Formula; Space group; System; Theory; Electron affinity [eV]
(1 1 0)-oriented orthorhombic caesium peroxide surface; Cmce; 8.0 Å film; HSE06; 0.67